Calculated properties

Formula	Symmetry	measured	Theory	Remark	Result
Al1 Cr1 F5	Immm, no. 71	-	r²SCAN+U	the magnetic order is undecided	site magnetic moment (max.) 3.12 Bohr magnetons; magnetization 0.56 T; ferromagnetic stabilization energy relative to the lowest competing magnetic order 0.0 meV per magnetic atom
BaV8O16	P-1	-	r²SCAN+U	the magnetic order is undecided	site magnetic moment (max.) 1.40 Bohr magnetons; magnetization 0.40 T; ferromagnetic stabilization energy relative to the lowest competing magnetic order 1 meV per magnetic atom
Cr3 Ga1 N1	P-4m2, no. 115	-	DFT-r2SCAN	-	ρ 6.35 g/cm³; formation energy ΔE_cp relative to the most competing phases 41 meV per atom; cohesive energy per atom 3.97 eV atom⁻¹; DOS at the Fermi level 0.48 per eV per atom
InV2O6	Cm	-	DFT-HSE06	-	theoretical lowest direct bandgap 2.13 eV; ρ 4.16 g/cm³; formation energy ΔE_cp relative to the most competing phases 25 meV per atom
CrTi3S6	R-3	CrTi3S6 (phase not stated): saturation moment per atom = 0.073 μB (saturation moment, per intercalated metal atom)	DFT-r2SCAN	-	magnetic moment 0.00 μB per atom
Ga2 O5 Si1	Pnnm, no. 58	-	DFT-r2SCAN	-	theoretical E_gap 4.20 eV
half-Heusler TiFeSb(111) surface	-	-	DFT-r2SCAN	-	specific surface energy 1.65 J/m^2
Al3 In1 N4(11-1) surface	Cm, no. 8	-	DFT-r2SCAN	-	specific surface energy 1.94 J/m^2
Ir3 Sc4(0001) surface	R-3m, no. 166	-	DFT-r2SCAN	-	E_vac − E_F 2.87 eV
Ca3 Na6 O12 U2(001) surface	C2, no. 5	-	DFT-r2SCAN	may be polar	specific surface energy 0.87 J/m^2
O4 Sn1 V1	Cmmm, no. 65	-	r²SCAN+U	-	bulk modulus B_0 234 GPa
Fe6 Ge1 Si1	P4/mmm, no. 123	-	OFR2	-	magnetic moment 1.29 μB per atom